DFT results

HSE06 run on Ti interstitial inside the layer of free-standing monolayer 1T-PtSe₂ (remark: a hybrid suits the metal reservoir poorly; not checked against measurements) finished: E_f^0 referenced to hcp titanium = -0.89 eV
rev-vdW-DF2 run on single Ru atom adsorbed on a suspended 2H-MoS₂ monolayer (remark: not checked against measurements) finished: E_f^0 referenced to hcp ruthenium = 3.96 eV